CH3N(CH2)CH2* + O* → CH3N(CH)CH2* + OH* step on the (110) surface of Mo | rev-vdW-DF2 (remark: this method missed its lab check) | activation barrier with respect to the separately adsorbed reactants: 1.32 eV
gas-phase dissociative electron attachment e⁻ + GeH3Et → GeH3⁻ + C2H5 | B2GP-PLYP-D3(BJ)//ωB97X-D3(BJ) (remark: not checked against measurements) | thermodynamic threshold energy at 0 K: 1.62 eV
the gas-phase dissociative ionization e⁻ + AlF3(py) → AlF2(py) + F⁺ + 2 e⁻, py: pyridine | ωB97M-V//ωB97X-D3(BJ) (remark: not checked against measurements) | thermodynamic threshold energy at 0 K: 24.65 eV
4H-SiC in P63mc, interstitial Si, 4H polytype, charge 0, Cs symmetry, local vibrational mode: the 2nd highest of 4 found about its light atoms, mainly a stretch of Si-Si, in a phonon gap | r²SCAN (remark: its lab check passed, but had no case like this; further local modes may be missing) | wave number within the harmonic approximation: 714 cm-1 | harmonic wavenumber for ²⁸Si → ³⁰Si isotopic substitution at the Si atom of the defect: 710 cm-1 | harmonic wavenumber (³⁰Si in place of ²⁸Si at a Si 2.14 Å from the defect's Si): 709 cm-1
gaseous benzotriazole, N atom (bonded to H, C and N), isolated molecule | r2SCAN ΔSCF on r2SCAN+rVV10 geometries | binding energy Eb of the nitrogen 1s level with respect to the vacuum level on a scale anchored to one measured peak: 406.92 eV | EB(N 1s) − EB(N 1s of N bonded to 3 H in gas-phase NH3): 1.40 eV | initial-state N 1s chemical shift referenced to N bonded to 3 H atoms in the free NH3 molecule: 3.08 eV | final-state component ΔE_final of the N 1s shift from N bonded to 3 H in NH3 gas: -1.68 eV
TiN(111), with a full layer of O in the places of the next N, and H on one O in three, reaction O-H* + MoO2Cl2 → O-MoO2Cl* + HCl, 0.93 nm² cell | rev-vdW-DF2//r2SCAN+rVV10 (remark: r2SCAN+rVV10 missed its lab check on barriers; the path was followed in a higher electronic state) | ETS − E(separated reactants): -0.19 eV
ZrCp(NMe2)3 adsorbed on hydroxylated bixbyite Y2O3(111), with 3.1 bridging OH per nm², undissociated, 0.52 molecules/nm² | r2SCAN+rVV10 (remark: not checked against measurements) | electronic adsorption energy ΔE_ads, exothermic negative: -1.94 eV
SnOBr⁻ + Br dissociation channel of electron attachment to an isolated SnOBr2 molecule | CCSD(T)//ωB97X-D3(BJ) (remark: not checked against measurements) | thermodynamic threshold energy at 0 K: -1.01 eV